Crystal, Space group, System, Method, Remark, Result
SbGaO3, "Pcca, orthorhombic", -, r²SCAN, -, atomic volume 13.4 Å^3/atom
ZnSi, "R-3m, rhombohedral", in the unit cell of ZnAl, r2SCAN+D3(BJ)-ATM, doubtful, mean Fermi speed 11.31 10⁵ m/s
PdNiB2, "Pmn21, orthorhombic", -, r²SCAN, -, E_form -0.09 eV/atom
SrHfPt2, "P4/mmm, tetragonal", -, SevenNet-l3i5 (machine-learned potential), -, atomic volume 21.2 Å^3/atom